DFT results

marcasite-type OsTe2, (010) slab, 6.4 Å film by DFT (LDA) -> conduction band minimum below the vacuum level 4.97 eV
tetragonal SrCuSb in P4/nmm by DFT (PBEsol) -> volume per atom 24.7 A^3/atom
monoclinic LaPtSn2 in P2_1/m by hybrid DFT (HSE06) -> density of states N(E) averaged over approximately E_F ± 0.4 eV 0.300 states/eV per atom
tetragonal Ti5In2Sn in I4/mmm, (100) slab, 10.3 Å film by DFT (PBEsol) -> calculated VBM–CBM gap 0.00 eV
tetragonal In4GaP5 in I-4, (100) slab, 9.1 Å film by r2SCAN+D3(BJ)-ATM -> ionization potential 4.70 eV
HfAuCuIn in F-43m by r2SCAN+SOC -> calculated VBM–CBM gap 0.00 eV
rhombohedral Al2B2P3Sb in R3m, (11-20) slab, 5.5 Å film by DFT (r2SCAN) -> surface energy γ 0.99 J/m2
tetragonal PdGaAl in I4mm, (100) slab, 5.0 Å film by r2SCAN+D3(BJ)-ATM -> density of states N(E) averaged over approximately E_F ± 0.2 eV 0.353 states/eV per atom
orthorhombic LiHTe in Pmc2_1 by SevenNet-0 (machine-learned potential) -> volume per atom 21.8 A^3/atom
monoclinic Nb2AsP in Cm, Hf on the Nb site (site 3 of 6), 5.56% Hf by optB88-vdW (remark: doubtful: the k-mesh, or the interpolation on it, may be too coarse) -> density of states N(E) averaged over approximately E_F ± 0.4 eV 0.387 states/eV per atom
monoclinic Ag2Te3Mo3O16 in C2, neutral interstitial Te, 24-atom cell by r2SCANh (remark: doubtful: differences from other cells or methods may come from unequal k-meshes, smearings or other settings) -> maximum local spin moment 1.058 Bohr magnetons
trigonal UBi2O6 in P-3m1, (11-20) slab, 7.7 Å film by hybrid DFT (HSE06) -> surface energy γ 0.34 J/m2
cubic Ba2SrCa in F-43m, (110) slab, 9.9 Å film by DFT (PBEsol) -> E_vac − E_F 2.57 eV
CaAu2In2, thin film exposing the (100) face, about 9 Å thick (on the ordered crystal's own axes), with Sn for the outermost In by HSE12 -> E_vac − E_F 4.16 eV
V15Co in Cmmm, Mn substituting for V (site 2 of 7), 3.33% Mn by DFT (r2SCAN) -> density of states N(E) averaged over approximately E_F ± 0.4 eV 1.326 states/eV per atom
rhombohedral NbV2C2 in R-3m, (11-20) slab, 9.0 Å film by hybrid DFT (HSE06) (remark: doubtful: it includes the strain energy of another functional's geometry) -> surface energy γ 3.42 J/m2